Calculated properties

When RbLiZnS2 in I-4m2 is calculated with DD-r2SCANH with spin-orbit coupling, the DD-r²SCANH direct–fundamental gap difference Eg,dir − Eg is 0.00 eV. When RuAsTe in P2_1/c is calculated with DD-r2SCANH with spin-orbit coupling, the DD-r²SCANH direct–fundamental gap difference Eg,dir − Eg is 0.30 eV. When SbP2O7 in P21/c is calculated with DD-r2SCANH with spin-orbit coupling, the DD-r²SCANH direct–fundamental gap difference Eg,dir − Eg is 0.04 eV. When MgB2O4 (magnesium metaborate) in Pbcn is calculated with DD-r2SCANH, the DD-r²SCANH direct–fundamental gap difference Eg,dir − Eg is 0.30 eV. When BaBi2O6 in P-31m is calculated with DD-r2SCANH with spin-orbit coupling, the DD-r²SCANH direct–fundamental gap difference Eg,dir − Eg is 0.02 eV. When Ba2ZrS4 in I4/mmm is calculated with DD-r2SCANH with spin-orbit coupling, the DD-r²SCANH direct–fundamental gap difference Eg,dir − Eg is 0.13 eV. We ran DD-r2SCANH with spin-orbit coupling on Ca2YSbO6 in P2_1/c and found that its DD-r²SCANH direct–fundamental gap difference Eg,dir − Eg is 0.26 eV. When the sodium gallium sulfide Na3GaS3 in P2_1/c is calculated with DD-r2SCANH with spin-orbit coupling, the DD-r²SCANH direct–fundamental gap difference Eg,dir − Eg is 0.04 eV. When Cd3SeS2 in Imm2 is calculated with DD-r2SCANH with spin-orbit coupling, the DD-r²SCANH direct–fundamental gap difference Eg,dir − Eg is 0.00 eV. When Al2Ge2O7 in C2/c is calculated with DD-r2SCANH with spin-orbit coupling, the DD-r²SCANH direct–fundamental gap difference Eg,dir − Eg is 0.00 eV. We ran DD-r2SCANH with spin-orbit coupling on Ca2LaSbO6 in P21/c and found that its DD-r²SCANH direct–fundamental gap difference Eg,dir − Eg is 0.44 eV. When the magnesium cadmium zinc telluride MgCdZn2Te4 in I-4 is calculated with DD-r2SCANH with spin-orbit coupling, the DD-r²SCANH direct–fundamental gap difference Eg,dir − Eg is 0.00 eV. We ran DD-r2SCANH with spin-orbit coupling on B-tantala and found that its DD-r²SCANH direct–fundamental gap difference Eg,dir − Eg is 0.23 eV. We ran DD-r2SCANH on Al2CS in P-3m1 and found that its DD-r²SCANH direct–fundamental gap difference Eg,dir − Eg is 0.67 eV. We ran DD-r2SCANH with spin-orbit coupling on SbSeS5 in P1 and found that its DD-r²SCANH direct–fundamental gap difference Eg,dir − Eg is 0.01 eV. When the beryllium cadmium tin phosphide BeCdSn2P4 in I-4 is calculated with DD-r2SCANH with spin-orbit coupling, the DD-r²SCANH direct–fundamental gap difference Eg,dir − Eg is 0.02 eV. We ran DD-r2SCANH with spin-orbit coupling on Bi4Ti3O12 in Aea2 and found that its DD-r²SCANH direct–fundamental gap difference Eg,dir − Eg is 0.16 eV. When the scandium indium telluride ScInTe3 in R3m is calculated with DD-r2SCANH with spin-orbit coupling, the DD-r²SCANH direct–fundamental gap difference Eg,dir − Eg is 0.13 eV. We ran DD-r2SCANH with spin-orbit coupling on the calcium zirconium oxide Ca2ZrO4 in Pbam and found that its DD-r²SCANH direct–fundamental gap difference Eg,dir − Eg is 0.00 eV. When the barium tin niobium oxide Ba6SnNb4O18 in R-3m is calculated with DD-r2SCANH with spin-orbit coupling, the DD-r²SCANH direct–fundamental gap difference Eg,dir − Eg is 0.00 eV. We ran DD-r2SCANH with spin-orbit coupling on the calcium lutetium oxide CaLu2O4 in Cmcm and found that its DD-r²SCANH direct–fundamental gap difference Eg,dir − Eg is 0.21 eV. We ran DD-r2SCANH with spin-orbit coupling on arsenopyrite-type RuSbS and found that its DD-r²SCANH direct–fundamental gap difference Eg,dir − Eg is 0.13 eV. When Ge3N4 (germanium nitride) in P31c is calculated with DD-r2SCANH with spin-orbit coupling, the DD-r²SCANH direct–fundamental gap difference Eg,dir − Eg is 0.05 eV. When Ta3N5 in Cmcm is calculated with DD-r2SCANH with spin-orbit coupling, the DD-r²SCANH direct–fundamental gap difference Eg,dir − Eg is 0.21 eV. We ran DD-r2SCANH with spin-orbit coupling on Al5As3Se3 in Pmm2 and found that its DD-r²SCANH direct–fundamental gap difference Eg,dir − Eg is 0.00 eV. We ran DD-r2SCANH with spin-orbit coupling on InAsO3 in R3m and found that its DD-r²SCANH direct–fundamental gap difference Eg,dir − Eg is 0.84 eV. When Zn2Sn2AsP3 in C2 is calculated with DD-r2SCANH with spin-orbit coupling, the DD-r²SCANH direct–fundamental gap difference Eg,dir − Eg is 0.00 eV. We ran DD-r2SCANH with spin-orbit coupling on pyrite-type GeN2 and found that its DD-r²SCANH direct–fundamental gap difference Eg,dir − Eg is 0.52 eV. When the rubidium tin sulfide RbSnS3 in P-1 is calculated with DD-r2SCANH with spin-orbit coupling, the DD-r²SCANH direct–fundamental gap difference Eg,dir − Eg is 0.27 eV. When SrZrO3 (SZO) in Cmcm is calculated with DD-r2SCANH with spin-orbit coupling, the DD-r²SCANH direct–fundamental gap difference Eg,dir − Eg is 0.01 eV. When α-NbO2 in I41/a is calculated with DD-r2SCANH with spin-orbit coupling, the DD-r²SCANH direct–fundamental gap difference Eg,dir − Eg is 0.10 eV. We ran DD-r2SCANH on orthorhombic calcium titanate in Pnma and found that its DD-r²SCANH direct–fundamental gap difference Eg,dir − Eg is 0.00 eV.